IrSiTa (110) surface in Pnma, No. 62, 6.5-Å-thick slab by LDA (remark: doubtful: it includes the strain energy of another functional's geometry) -> γ_surf 3.33 J/m²
Al3CoNi3Pt (110) surface in P4mm, No. 99, 4.0-Å-thick slab by r²SCAN+rVV10 (remark: doubtful: it includes the strain energy of another functional's geometry) -> γ_surf 2.24 J/m²
MoAs2 (molybdenum diarsenide) in Cmc2_1, No. 36, (010) face, 11.7-Å-thick slab by r²SCAN+SOC (remark: doubtful: it includes the strain energy of another functional's geometry) -> γ_surf 1.04 J/m²
Al4CuNi2 (11-20) surface in R3m, No. 160, 5.5-Å-thick slab by LDA (remark: doubtful: it includes the strain energy of another functional's geometry) -> γ_surf 1.64 J/m²
Li2N2Ti (11-20) surface in P-3m1, No. 164, 9.1-Å-thick slab by PBEsol -> γ_surf 1.59 J/m²
Sn2Ge3SeTe4 in R3m, (11-20) surface, 8.7 Å film by HSE06 -> γ_surf 0.21 J/m²
GeSb2Ti5 (101) surface in I4/mcm, No. 140, 4.6-Å-thick slab by HSE06 (remark: doubtful: it includes the strain energy of another functional's geometry) -> γ_surf 1.45 J/m²
MoNi2Pt (100) surface in I-4m2, No. 119, 5.4-Å-thick slab by r²SCAN+rVV10 -> γ_surf 3.13 J/m²
H6LiRb2Rh (11-20) surface in P-3m1, No. 164, 8.9-Å-thick slab by r²SCAN+D3(BJ) -> γ_surf 0.48 J/m²
Mn3Nb2Ta (110) surface in P4/mmm, No. 123, 6.4-Å-thick slab by HSE06 (remark: doubtful: it includes the strain energy of another functional's geometry) -> γ_surf 1.54 J/m²
Ni6Zn2C in Fm-3m, (111) surface, 4.2 Å film by PBEsol -> γ_surf 2.18 J/m²
PTeY2 (11-20) surface in P6_3/mmc, No. 194, 8.1-Å-thick slab by r²SCAN+SOC (remark: doubtful: it includes the strain energy of another functional's geometry) -> γ_surf 1.18 J/m²
Mo2NbW3 (101) surface in P4/mmm, No. 123, 12.0-Å-thick slab by HSE06 (remark: doubtful: it includes the strain energy of another functional's geometry) -> γ_surf 3.82 J/m²
ZrMnP in Pnma, (010) surface, 3.6 Å film by PET-OMat-S (machine-learned potential) -> γ_surf 2.08 J/m²
Hf2N4Sc3 (001) surface in C2/m, No. 12, 6.7-Å-thick slab by r²SCAN+SOC (remark: doubtful: it includes the strain energy of another functional's geometry) -> γ_surf 2.17 J/m²
As4B5Sb (11-20) surface in R3m, No. 160, 3.4-Å-thick slab by vdW-DF-C09 (remark: doubtful: it includes the strain energy of another functional's geometry) -> γ_surf 1.28 J/m²
Hf2RuZn (110) surface in P4/mmm, No. 123, 13.6-Å-thick slab by HSEsol (remark: doubtful: it includes the strain energy of another functional's geometry) -> γ_surf 2.13 J/m²
BaKSb (110) surface in F-43m, No. 216, 8.6-Å-thick slab by LDA (remark: doubtful: it includes the strain energy of another functional's geometry) -> γ_surf 0.40 J/m²
Ba2HgSb2 (100) surface in Cmc2_1, No. 36, 7.3-Å-thick slab by HSEsol (remark: doubtful: it includes the strain energy of another functional's geometry) -> γ_surf 0.60 J/m²
Sc5ZrAu4 in P4/mmm, (110) surface, 9.3 Å film by mBEEF (remark: doubtful: it includes the strain energy of another functional's geometry) -> γ_surf 1.18 J/m²
ScSe2Y (11-20) surface in R3m, No. 160, 5.7-Å-thick slab by PBEsol -> γ_surf 1.07 J/m²
Ta5Ru in C2/m, (100) surface, 9.7 Å film by SCAN+rVV10 (remark: doubtful: it includes the strain energy of another functional's geometry) -> γ_surf 3.52 J/m²
Co3V (0001) surface in P6_3/mmc, No. 194, 6.0-Å-thick slab by MEAM (force field) -> γ_surf 2.14 J/m²
CuBi3O6 in P2/m, (110) surface, 6.3 Å film by r2SCAN -> γ_surf 0.34 J/m²